Calculated properties

At the rVV10 level, ordered Sn0.5Ge0.5Se0.75Te0.25 in #6 (uniaxial strain ∥ [010]: +1.5%) shows a lowest optical phonon at the zone centre (negative if imaginary) of 22.89 cm⁻¹.
At the DFT-LDA level, Al3InNSb3 in #160 shows a lowest optical phonon at the zone centre (negative if imaginary) of 36.16 cm⁻¹.
According to GGA-PBEsol, Ni5V in #12 has a lowest optical phonon at the zone centre (negative if imaginary) of 183.1 cm⁻¹.
At the GGA-PBEsol level, NOTi4 in #10 shows a lowest optical phonon at the zone centre (negative if imaginary) of 163.3 cm⁻¹.
At the MACE-MPA-0 (machine-learned potential) level, InKO2 in #194 ((11-20) plane strained biaxially by +2%) shows a lowest optical phonon at the zone centre (negative if imaginary) of 42.65 cm⁻¹.
According to r2SCAN meta-GGA, Ga4C3 in R-3m (+0.8% biaxial strain in the (0001) plane) has a lowest optical phonon at the zone centre (negative if imaginary) of 98.07 cm⁻¹.
According to GGA-PBEsol, GeRb2Se4Zn in #121 ((100) plane strained biaxially by -2%) has a lowest optical phonon at the zone centre (negative if imaginary) of 49.58 cm⁻¹, a mean electronic relative permittivity of 5.857 and a long-wavelength refractive index (mean over directions) of 2.420.
At the GGA-PBEsol level, Nb2Ni in #140 (under biaxial strain of +2.4% in the (100) plane, other dimensions fixed) shows a lowest optical phonon at the zone centre (negative if imaginary) of 82.52 cm⁻¹.
At the GGA-PBEsol level, I2O6RbTl in #6 shows a lowest optical phonon at the zone centre (negative if imaginary) of 22.49 cm⁻¹, a mean electronic relative permittivity of 4.508 and a long-wavelength refractive index (mean over directions) of 2.123.
According to PET-OMat-S (machine-learned potential), Pt3Au6ZnHg2 in Cmm2 (+1% biaxial strain in the (100) plane) has a lowest optical phonon at the zone centre (negative if imaginary) of 36.23 cm⁻¹.
According to DFT-LDA, PbSSe3Zn3 in #25 has a lowest optical phonon at the zone centre (negative if imaginary) of 10.44 cm⁻¹.
At the GGA-PBEsol level, GeHg2P4Pb in #82 shows a lowest optical phonon at the zone centre (negative if imaginary) of 35.34 cm⁻¹.
According to MACE-MPA-0 (machine-learned potential), Bi2CaHfO6 in #146 ((0001) plane strained biaxially by -2.4%) has a lowest optical phonon at the zone centre (negative if imaginary) of 74.95 cm⁻¹.
At the SevenNet-l3i5 (machine-learned potential) level, La2N in P-3m1 (remark: doubtful: it relaxed to a cell whose proportions differ from the given one's by over 8%) shows a lowest optical phonon at the zone centre (negative if imaginary) of 47.39 cm⁻¹.
According to HSE06 hybrid DFT, thorium oxyfluoride (ThOF2) in #59 has a lowest optical phonon at the zone centre (negative if imaginary) of 25.76 cm⁻¹.
According to rVV10, Br2ClY in #12 (under biaxial strain of +2.25% in the (001) plane, other dimensions fixed) has a lowest optical phonon at the zone centre (negative if imaginary) of 38.12 cm⁻¹.